Calculated properties

r2SCAN predicts that CsKTl2F4 (P2/m) has an average Bader volume of Cs of 32.7 Å^3, an average Bader volume of K of 20.5 Å^3, an average Bader volume of Tl of 29.4 Å^3 and an average Bader volume of F of 16.7 Å^3. r2SCAN predicts that MoCr2Pt9 (P4/mmm) has an average Bader volume of Mo of 12.1 Å^3, an average Bader volume of Cr of 9.7 Å^3 and an average Bader volume of Pt of 16.5 Å^3. r2SCAN gives V3CrIr4 (Cmmm) an average Bader volume of V of 8.9 Å^3, an average Bader volume of Cr of 9.8 Å^3 and an average Bader volume of Ir of 18.2 Å^3. r2SCAN predicts that Bi2CmTiNbO9 (P21) has an average Bader volume of Bi of 18.8 Å^3, an average Bader volume of Cm of 15.8 Å^3, an average Bader volume of Ti of 7.0 Å^3, an average Bader volume of Nb of 9.1 Å^3 and an average Bader volume of O of 12.9 Å^3. r2SCAN predicts that Sr4Nb2O9 (P-1) has an average Bader volume of Sr of 16.8 Å^3, an average Bader volume of Nb of 9.1 Å^3 and an average Bader volume of O of 14.6 Å^3. r2SCAN predicts that La4In5S13 (Pbam) has an average Bader volume of La of 20.8 Å^3, an average Bader volume of In of 16.9 Å^3 and an average Bader volume of S of 27.3 Å^3. r2SCAN+rVV10 predicts that SrTa2S6 (C2/m) has an average Bader volume of Sr of 19.6 Å^3, an average Bader volume of Ta of 12.5 Å^3 and an average Bader volume of S of 30.5 Å^3. r2SCAN predicts that Y2Zn5Si (Cmcm) has an average Bader volume of Y of 16.0 Å^3, an average Bader volume of Zn of 17.3 Å^3 and an average Bader volume of Si of 25.9 Å^3. r2SCAN+rVV10 predicts that Cs3PbIn3Br8 (R-3m) has an average Bader volume of Cs of 39.5 Å^3, an average Bader volume of Pb of 25.6 Å^3, an average Bader volume of In of 33.0 Å^3 and an average Bader volume of Br of 42.6 Å^3. r2SCAN+rVV10 predicts that SnIrS3 (P2_1/m) has an average Bader volume of Sn of 18.6 Å^3, an average Bader volume of Ir of 15.8 Å^3 and an average Bader volume of S of 22.1 Å^3. r2SCAN+rVV10 predicts that (O2)RuF5 (Immm) has an average Bader volume of Ru of 9.7 Å^3, an average Bader volume of O of 15.1 Å^3 and an average Bader volume of F of 15.3 Å^3. r2SCAN+rVV10 predicts that AgGa2AsSe2 (I-4m2) has an average Bader volume of Ag of 23.3 Å^3, an average Bader volume of Ga of 15.6 Å^3, an average Bader volume of As of 28.2 Å^3 and an average Bader volume of Se of 30.2 Å^3. r2SCAN+U predicts that K2CoO2 (P21/c) has an average Bader volume of K of 20.6 Å^3, an average Bader volume of Co of 17.8 Å^3 and an average Bader volume of O of 18.2 Å^3. r2SCAN predicts that LaCdB5O10 (P21/c) has an average Bader volume of La of 17.7 Å^3, an average Bader volume of Cd of 14.1 Å^3, an average Bader volume of B of 1.3 Å^3 and an average Bader volume of O of 12.9 Å^3. r2SCAN predicts that Sr2Pb (Pnma) has an average Bader volume of Sr of 24.7 Å^3 and an average Bader volume of Pb of 67.9 Å^3. r2SCAN+rVV10 predicts that Ba2LaYS4 (P2/m) has an average Bader volume of Ba of 27.3 Å^3, an average Bader volume of La of 22.3 Å^3, an average Bader volume of Y of 15.9 Å^3 and an average Bader volume of S of 30.8 Å^3.